According to rev-vdW-DF2, Mo(CH2CHCH2)Cp(CO)2 adsorbed on Mo(110) precovered with 4.6 H per nm² (in-plane cell area 1.75 nm²) (remark: this method missed its lab check on clean surfaces; a bond is so stretched that an adsorbate may be little more than its pieces; an adsorbed state may be short-lived; it may split as it lands) has a ΔE$_{ads}$ relative to the clean surface (positive = weaker adsorption) of 0.07 eV.